First-principles data

A vanadium substitutional on Te (site 1 of 2) in tetragonal AgO8Te2Y (I-4) (1 in 8) was studied in r²SCAN, where its substitution energy E_sub equals -4.7 eV.